| compound | symmetry | system | method | remark | result |
|---|---|---|---|---|---|
| Pd3SnO8 | Pm | temperature: 300 | Boltzmann equation in r²SCAN | - | mean lattice thermal conductivity at 300 K by the Boltzmann equation in r2SCAN 47.57 W/(m K); lattice thermal conductivity in r2SCAN at 300 K in the worst direction 4.16 W/(m K); ratio of the lattice thermal conductivity in r2SCAN at 300 K in the best direction to that in the worst 25.2; mean width of the phonons, as a share of their frequency, in r2SCAN at 300 K 0.4 %; share of the lattice thermal conductivity that is tunnelling between modes at 300 K by the Boltzmann equation in r2SCAN 0.63 % |
| Si4BC4P | R3m | temperature: 300, grain: 20 | Boltzmann equation in r²SCAN+rVV10 | - | mean lattice thermal conductivity at 300 K by the Boltzmann equation in r2SCAN 369.51 W/(m K); lattice thermal conductivity in its worst direction at 300 K by the Boltzmann equation in r2SCAN 309.83 W/(m K); ratio of the best direction's lattice thermal conductivity to the worst's at 300 K by the Boltzmann equation in r2SCAN 1.29; mean width of the phonons, as a share of their frequency, at 300 K by the Boltzmann equation in r2SCAN 0.14 %; share of the lattice thermal conductivity that is tunnelling between modes at 300 K by the Boltzmann equation in r2SCAN 0.18 %; mean lattice thermal conductivity in r2SCAN with dispersion forces at 300 K in grains of 20 nm 30.87 W/(m K) |
| CuHg2InTe4 | I-42m | temperature: 300 | Boltzmann equation in r²SCAN | without scattering by electrons | mean lattice thermal conductivity at 300 K by the Boltzmann equation in r2SCAN 1.45 W/(m K); lattice thermal conductivity in its worst direction at 300 K by the Boltzmann equation in r2SCAN 1.09 W/(m K); ratio of the best direction's lattice thermal conductivity to the worst's at 300 K by the Boltzmann equation in r2SCAN 1.49 |
| LiMgAlO3 | Imm2 | temperature: 300 | Boltzmann equation in r²SCAN | - | mean lattice thermal conductivity at 300 K by the Boltzmann equation in r2SCAN 23.04 W/(m K); lattice thermal conductivity in r2SCAN at 300 K in the worst direction 16.6 W/(m K); ratio of the best direction's lattice thermal conductivity to the worst's at 300 K by the Boltzmann equation in r2SCAN 1.74; mean width of the phonons, as a share of their frequency, at 300 K by the Boltzmann equation in r2SCAN 1.23 %; share of the lattice thermal conductivity that is tunnelling between modes at 300 K by the Boltzmann equation in r2SCAN 1.97 % |
| Cs2MoSiN4 | F-43m | temperature: 300 | Boltzmann equation in r²SCAN | - | mean lattice thermal conductivity at 300 K by the Boltzmann equation in r2SCAN 7.17 W/(m K); lattice thermal conductivity in its worst direction at 300 K by the Boltzmann equation in r2SCAN 7.17 W/(m K); ratio of the best direction's lattice thermal conductivity to the worst's at 300 K by the Boltzmann equation in r2SCAN 1.00; mean width of the phonons, as a share of their frequency, in r2SCAN at 300 K 1.7 % |
| Zn3TeS2 | Cmc21 | temperature: 300 | Boltzmann equation in r²SCAN+rVV10 | - | mean lattice thermal conductivity at 300 K by the Boltzmann equation in r2SCAN 14.80 W/(m K); lattice thermal conductivity in r2SCAN with dispersion forces at 300 K in the worst direction 14.3 W/(m K); ratio of the best direction's lattice thermal conductivity to the worst's at 300 K by the Boltzmann equation in r2SCAN 1.08; mean width of the phonons, as a share of their frequency, at 300 K by the Boltzmann equation in r2SCAN 1.39 %; share of the lattice thermal conductivity that is tunnelling between modes at 300 K by the Boltzmann equation in r2SCAN 0.89 % |
| Be2GeO4 | R-3 | temperature: 300 | Boltzmann equation in r²SCAN | - | mean lattice thermal conductivity at 300 K by the Boltzmann equation in r2SCAN 32.70 W/(m K); lattice thermal conductivity in its worst direction at 300 K by the Boltzmann equation in r2SCAN 27.61 W/(m K); ratio of the best direction's lattice thermal conductivity to the worst's at 300 K by the Boltzmann equation in r2SCAN 1.55; mean width of the phonons, as a share of their frequency, at 300 K by the Boltzmann equation in r2SCAN 0.40 %; share of the lattice thermal conductivity that is tunnelling between modes at 300 K by the Boltzmann equation in r2SCAN 2.00 % |
| Ba2AlPaO6 | Fm-3m | temperature: 300 | Boltzmann equation in r²SCAN | - | mean lattice thermal conductivity at 300 K by the Boltzmann equation in r2SCAN 6.44 W/(m K); lattice thermal conductivity in its worst direction at 300 K by the Boltzmann equation in r2SCAN 6.44 W/(m K); ratio of the best direction's lattice thermal conductivity to the worst's at 300 K by the Boltzmann equation in r2SCAN 1.00; mean width of the phonons, as a share of their frequency, at 300 K by the Boltzmann equation in r2SCAN 1.75 %; share of the lattice thermal conductivity that is tunnelling between modes at 300 K by the Boltzmann equation in r2SCAN 6.41 % |
| TiNiSi | F-43m | temperature: 300, grain: 20 | Boltzmann equation in r²SCAN | - | mean lattice thermal conductivity at 300 K by the Boltzmann equation in r2SCAN 38.34 W/(m K); lattice thermal conductivity in its worst direction at 300 K by the Boltzmann equation in r2SCAN 38.34 W/(m K); ratio of the best direction's lattice thermal conductivity to the worst's at 300 K by the Boltzmann equation in r2SCAN 1.00; mean width of the phonons, as a share of their frequency, at 300 K by the Boltzmann equation in r2SCAN 0.30 %; share of the lattice thermal conductivity that is tunnelling between modes at 300 K by the Boltzmann equation in r2SCAN 0.00 %; mean lattice thermal conductivity in r2SCAN at 300 K in grains of 20 nm 11.1 W/(m K) |
| LuAlTeO6 | P312 | temperature: 300 | Boltzmann equation in r²SCAN | - | mean lattice thermal conductivity at 300 K by the Boltzmann equation in r2SCAN 12.97 W/(m K); lattice thermal conductivity in r2SCAN at 300 K in the worst direction 11.55 W/(m K); ratio of the lattice thermal conductivity in r2SCAN at 300 K in the best direction to that in the worst 1.2; mean width of the phonons, as a share of their frequency, in r2SCAN at 300 K 0.8 %; share of the lattice thermal conductivity that is tunnelling between modes at 300 K by the Boltzmann equation in r2SCAN 1.10 % |
| RbNaAl2Bi2Sb6 | Pmn21 | temperature: 300 | Boltzmann equation in r²SCAN+rVV10 | - | mean lattice thermal conductivity at 300 K by the Boltzmann equation in r2SCAN 0.78 W/(m K); lattice thermal conductivity in its worst direction at 300 K by the Boltzmann equation in r2SCAN 0.41 W/(m K); ratio of the best direction's lattice thermal conductivity to the worst's at 300 K by the Boltzmann equation in r2SCAN 3.66; mean width of the phonons, as a share of their frequency, at 300 K by the Boltzmann equation in r2SCAN 3.22 %; share of the lattice thermal conductivity that is tunnelling between modes at 300 K by the Boltzmann equation in r2SCAN 11.01 % |
| Mg2HgTe3 | I-4m2 | temperature: 300 | Boltzmann equation in r²SCAN | - | mean lattice thermal conductivity at 300 K by the Boltzmann equation in r2SCAN 1.63 W/(m K); lattice thermal conductivity in its worst direction at 300 K by the Boltzmann equation in r2SCAN 0.89 W/(m K); ratio of the best direction's lattice thermal conductivity to the worst's at 300 K by the Boltzmann equation in r2SCAN 2.24; mean width of the phonons, as a share of their frequency, at 300 K by the Boltzmann equation in r2SCAN 3.06 %; share of the lattice thermal conductivity that is tunnelling between modes at 300 K by the Boltzmann equation in r2SCAN 3.86 % |